First-principles data

## hydroxylated α-cristobalite SiO2(101) (single silanols, 4.9 OH/nm²), Fe atom (in FeHO; bonded to O, and to 2 O of the surface) of the adsorbed product of the step O-Fe(C5H5)* + H2O → O-Fe(OH)* + CpH (earlier: FeCp2 binds at O-H and loses Cp as CpH), 0.61 nm⁻² coverage
PBEsol ΔSCF on r²SCAN+rVV10 geometries results
remark: its lab check passed, but had no case like this; its calibration, in a metal, may not carry over; the product may have lower forms; less sure, as electrons probably drifted into a level that the hole pulls down; about the mean of a spin-split line; functionals disagree widely; less sure for a transition metal in a compound
Fe 2p3/2 core ionization energy (relative to the vacuum level of the surface with no adsorbate, calibrated using one experimental peak): 715.23 eV